chalcopyrite As2SnZn; optB88-vdW; rigidity modulus μ of the isotropic aggregate 30.1 GPa; isotropic modulus of elasticity E 76.3 GPa; isotropic Poisson's ratio 0.265; elastic stiffness constant C11 80.1 GPa; elastic stiffness constant C12 41.4 GPa; elastic stiffness constant C13 40.6 GPa; vs measured: Young's modulus = 97.7 GPa
Ga4Se7Sn (Pc, No. 7); HSE06+D3 (remark: D3 may have made this false); calculated minimum direct band gap 2.82 eV; vs measured: band gap = 2.55 eV (monoclinic, single crystal)